At the LDA level, an antiparallel bilayer of GaSe-type InS on ZrSe2 sliding from AbC AccA to AbC BaaB stacking (anion positions in capital letters, lowest plane first, strained to remove the lattice mismatch) (remark: not checked against measurements) shows a lattice parameter of 3.757 Å, a change in the electrostatic potential discontinuity, top-side minus bottom-side vacuum of -82.4 mV, a 2D switchable OOP polarization (half the absolute change in dipole moment per area) of 0.365 pC/m, a per-cell sliding energy barrier out of AbC AccA stacking of 26.62 meV per unit cell, a ΔE_slide/A out of AbC AccA stacking of 2.178 meV/Å² and a ΔE_slide out of AbC BaaB stacking of 5.98 meV per unit cell. According to r2SCAN, a Ga atom (neighbours O at 1.92, 1.92, 1.93, 1.94 and 2.02 Å; nearest metal Zn at 3.11 Å; 4.55 Å from the defect) at an O vacancy with one H 2.8 Å away (charge 0; as H on metal; the missing O was bonded to 1 In, 1 Ga and 2 Zn; the metals nearest to the vacant site are Ga at 2.0 Å, In at 2.0 Å, Zn at 2.2 Å, Zn at 2.5 Å and In at 3.6 Å) in amorphous In-Ga-Zn oxide (In:Ga:Zn = 3:2:1) (remark: a learned potential made the glass; it may ionize in a larger cell; this form is never the stable one in HSE06) has a s-projected atomic spin population (PAW sphere) of 0.006 electrons, a p-projected spin density integrated over the atomic PAW sphere of 0.005 electrons and an atomic d spin population ρd within the PAW radius of 0.002 electrons. At the PBE0-D3(BJ)/SMD//B3LYP-D4 level, the aqueous cleavage of the Si-O bond of Si(OH)3-OB(OH)2 (a cluster model of borosilicate glass) by HF with HCl (3 further explicit waters, etchant at 1 mol/L, its parts already together, associative path) (remark: this method missed its lab check) shows a Gibbs free energy change from the separated reactants to the product complex at 25 °C of -3.5 kJ mol⁻¹. At the PBEsol level, monoclinic (P21/c) ZrO2 with Y on 12.5% of the cation sites and compensating vacancies on 3.12% of the O sites (clamped to the polar phase's (111) plane at +2% biaxial strain, in its own lowest orientation, one quasi-random Zr28Y4O62 cell) (remark: not checked against measurements; the polar phase is strongly distorted; a more distorted form of the stress-free polar phase is lower) shows an energy relative to the polar orthorhombic Pca2_1 film of -13.5 meV per formula unit.